Simulation summary

AgIO2F2 (Cmcm) / r²SCAN+rVV10 / average electron effective mass: 1.20 m_e
cubic Sr$_{3}$AsCl$_{3}$ (Pm$\bar{3}$m, no. 221) / r²SCAN+rVV10 / average electron effective mass: 0.51 m_e
NaTl2InI4 (P2/m) / r²SCAN+rVV10 / average electron effective mass: 0.31 m_e
CsErGeTe3 (P21/m) / r²SCAN+rVV10 / average electron effective mass: 0.35 m_e
monoclinic TlCuScCl$_{6}$ (C2, no. 5) / r²SCAN+rVV10 / average electron effective mass: 28.00 m_e
triclinic C$_{14}$H$_{14}$B$_{2}$N$_{2}$O$_{12}$Pt (P$\bar{1}$, no. 2) / r²SCAN+rVV10 / average electron effective mass: 7.80 m_e
NaSr2UF8 (I4/mmm) / r²SCAN+U / average electron effective mass: 0.53 m_e
cubic K$_{4}$UTa$_{3}$O$_{12}$ (Im$\bar{3}$m, no. 229) / r²SCAN+U / average electron effective mass: 1.00 m_e
BaReO4Cl (Pmn21) / r²SCAN / average electron effective mass: 13.00 m_e
orthorhombic Ag(AsF$_{6}$)F (Imma, no. 74) / r²SCAN / average electron effective mass: 2.20 m_e
monoclinic sodium trifluoroberyllate (C2/c, no. 15) / r²SCAN / average electron effective mass: 0.62 m_e
triclinic manganese(III) carbonate (P1, no. 1) / r²SCAN+U / average electron effective mass: 2.60 m_e
triclinic C$_{10}$H$_{11}$NO$_{2}$ (P$\bar{1}$, no. 2) / r²SCAN+rVV10 / average electron effective mass: 5.20 m_e
cryolite-type Na3CuF6 (P21/c) / r²SCAN / average electron effective mass: 18.00 m_e
Ag3TaS4 (Pmn21) / r²SCAN / average electron effective mass: 1.80 m_e
monoclinic Tl$_{2}$PbCeS$_{4}$ (P2/m, no. 10) / r²SCAN+rVV10 / average electron effective mass: 13.00 m_e
CsMgUBr6 (P-31c) / r²SCAN+U / average electron effective mass: 6.20 m_e
triclinic OsBr$_{5}$Cl (P$\bar{1}$, no. 2) / r²SCAN+rVV10 / average electron effective mass: 2.90 m_e
orthorhombic boron monoselenide (Fmm2, no. 42) / r²SCAN+rVV10 / average electron effective mass: 0.38 m_e
cubic NaHgF$_{3}$ (P2$_{1}$3, no. 198) / r²SCAN / average electron effective mass: 0.49 m_e
Ba2CeAg2Se5 (C2/m, #12) / r²SCAN+rVV10 / average electron effective mass: 18.00 m_e
monoclinic Rb$_{3}$Nd$_{2}$SmTe$_{6}$ (C2/m, no. 12) / r²SCAN+rVV10 / average electron effective mass: 0.49 m_e
HfTiS4 (P2/m) / r²SCAN+rVV10 / average electron effective mass: 0.78 m_e
rhombohedral AgBiP$_{2}$Se$_{6}$ (R$\bar{3}$, no. 148) / r²SCAN+rVV10 / average electron effective mass: 0.36 m_e